First-principles data

PET-MAD-S 1.6+D3(BJ) (machine-learned potential) gives spinel MgGa2O4 in Fd-3m an atomic volume of 10.3 Å³/atom.
PBE0@PBE predicts that the lanthanum yttrium gallium oxide LaYGa2O6 in R32, rhombohedral has a computed band gap of 6.32 eV.
DFT (r2SCAN) gives the barium zinc nitride Ba2ZnN2 in I4/mmm, tetragonal a conduction-band effective mass of 0.77 m_0.
DFT-PBEsol gives an ultrathin sheet of titanium tin selenide TiSnSe4 an electron work function of 5.77 eV.
AM05 predicts that the calcium cadmium zinc sulfide Ca2CdZnS4 in P4/mmm, tetragonal (remark: doubtful) has a density of states N(E) averaged over approximately EF ± 0.2 eV of 0.061 states/eV per atom.
PBEsol+D3(BJ) predicts that Cu2O in Pn-3m (+2.4% biaxial strain in the (001) plane, other dimensions held) has a conduction-band effective mass of 0.88 m_0. Experimentally, unstrained Cu2O (Pn-3m) has an electron mass of 1 m_e.
MACE-MPA-0 (machine-learned potential) gives LiGdOS in P4/nmm (+1% biaxial strain in the (001) plane) an atomic volume of 16.6 Å³/atom.
DFT-PBEsol predicts that the magnesium manganese oxide MgMnO2 in R-3m, rhombohedral (remark: not the ground state) has a ρ of 4.584 g cm⁻³, an average distance from each atom to its closest neighbor of 2.140 Å, an a-axis lattice constant of 3.052 Å, a unit-cell edge length c of 14.99 Å and a mean bond length between the Mn site and its 6 nearest neighbours of 2.201 Å.